With r2SCAN+D3(BJ), we obtain for CuScMg$_2$ (C2/m) an average DOS within approximately ±0.4 eV of the Fermi level of 0.630 states/eV per atom.
Calculations on the NiPdGe$_2$ (010) surface (P2$_1$/m) (7.0 Å thick) with HSE06 yield an average DOS within approximately ±0.2 eV of the Fermi level of 0.298 states/eV per atom.
With PET-OMat-S (machine-learned potential), we obtain for the Al$_5$Cu$_2$Ni$_2$Co (110) surface (P4mm) (6.1 Å thick) a specific surface energy of 1.38 J m⁻².
Calculations on a neutral Pd-on-Sc antisite (11-fold site) in Sc5Pd2As (Fmmm) (32-atom cell, from the pure elements) with PET-OMAD-S (machine-learned potential) yield a defect formation enthalpy ΔH$_f$ of 0.19 eV.
With PET-OMat-S (machine-learned potential), we obtain for Ag substituting for Zn (site 3 of 3) in SrZn11 (I41/amd) (1 in 22) an energy of substitution of 0.01 eV.
Calculations on Pt2AuCu (P63/mmc) with PBEsol yield a lowest optical phonon frequency at Γ (imaginary shown as negative) of 22.62 cm-1.
With SOGGA, we obtain for the (100) surface of Zr2VSi2 (P4/mbm) (9.9 Å film) (remark: doubtful: it includes the strain energy of another functional's geometry) a specific surface energy of 2.79 J m⁻².
With HSE06, we obtain for Pb$_4$MgSe$_5$ (C2/m) an a of 14.21 Å, a lattice parameter b of 4.265 Å, a cell length c of 10.52 Å, a mass density of 7.486 g cm⁻³, a mean distance to the closest neighbouring atom of 2.904 Å and a conventional-cell β of 119.7 degrees.